Computed values

chalcopyrite CdSnSb$_{2}$ by GGA-PBEsol -> B$_{0}$ 43 GPa
Hg2SSe in P3m1 by Stillinger-Weber (force field) -> B$_{0}$ 59 GPa
WS2 in P63/mmc, on the lattice of WSe2 by DFT-LDA -> B$_{0}$ 28 GPa [experiment: unstrained WS2 (P63/mmc): bulk modulus 61 GPa]
tetragonal ordered Nb$_{0.5}$Ta$_{0.5}$C in P4/mmm, #123, in the unit cell of ZrTaC$_{2}$ by PET-OMAD-S (machine-learned potential) -> B$_{0}$ 229 GPa
monoclinic CoNi$_{3}$Sn$_{4}$ in P2/m, #10 by MACE-MPA-0 (machine-learned potential) -> B$_{0}$ 109 GPa
ZrZn3 in Pm-3m, on the lattice of TiZn3 by SevenNet-0 (machine-learned potential) -> B$_{0}$ 137 GPa
Mg5Hg2SeTe6 in Imm2 by PET-MAD-S 1.6+D3(BJ) (machine-learned potential) -> B$_{0}$ 40 GPa
cubic Cs$_{2}$PbF$_{6}$ in Fm$\bar{3}$m, #225 by PBE+D3 -> B$_{0}$ 17 GPa
wurtzite GaN in P6$_{3}$mc, #186 by GGA-PBEsol -> B$_{0}$ 188 GPa [experiment: bulk modulus 187 GPa (wurtzite, bulk material, high-pressure X-ray diffraction)]
tetragonal YSc$_{2}$InN$_{4}$ in P4mm, #99 by GGA-PBEsol -> B$_{0}$ 182 GPa
cubic Sb in Pm$\bar{3}$m, #221, at 1 GPa by PET-OMAD-S (machine-learned potential) -> B$_{0}$ 65 GPa [experiment: Sb (R-3m) at ambient pressure: bulk modulus 36.9 GPa (piston displacement)]
tetragonal TiO$_{2}$ in P4$_{2}$/mnm, #136, in the unit cell of SnO$_{2}$ by rigid-ion Morse (force field) -> B$_{0}$ 108 GPa [experiment: unstrained TiO2 (tetragonal): bulk modulus 210 GPa (single crystal, adiabatic, ultrasonic)]